Simulation summary

r²SCAN on HSE06 geometries gives the O–Se complex (Oᵢ–Se_Si) in diamond cubic Si (Fd-3m, no. 227) (charge +1, spin 1/2, about Cs symmetry, nucleus: Si with 4 Si at 2.35 to 2.37 Å, 5.82 Å from the atom with the most spin, mean of 2 alike) (remark: probably depends on the cell's size; the isotropic part lacks core polarization) a Si-29 contact hyperfine constant of -18.0 MHz and an anisotropic part b of the silicon-29 hyperfine interaction (where A∥ = a + 2b) of -0.57 MHz.